DFT results

compound & system & theory & ¹⁷O quadrupolar coupling constant C$_Q$ [MHz] & Voronoi atomic spin population ρ [electrons] \\
\hline
monoclinic hafnium oxide & Y$_{Hf}$–C$_{O}$ pair, charge +2, spin 1/2, on the O site with 3 Hf at a mean 2.08 Å, about C1 symmetry, nucleus: O with 4 Hf at 2.12 to 2.28 Å, 2.56 Å from the atom with the most spin & r²SCAN on HSE06 geometries & -1.10 & 0.021 \\